Calculated properties

AM05 run on La2 Ni1 O6 Ti1 [P4/mmm] (remark: doubtful) finished: net spin moment = 0.01 Bohr magnetons per atom
DFT (r2SCAN) run on FeCoV2O6 [P-1] finished: net spin moment = 0.10 Bohr magnetons per atom
DFT (r2SCAN) run on Al1 Mn2 Nb1 [Fm3̄m] finished: net spin moment = 1.06 Bohr magnetons per atom
DFT (PBEsol) run on Co1 Pd1 [P3m1] finished: net spin moment = 1.07 Bohr magnetons per atom [experiment: Co1 Pd1 (Fm-3m): saturation moment per atom 1.16 μB (extrapolated to 0 K and infinite field, magnetic induction)]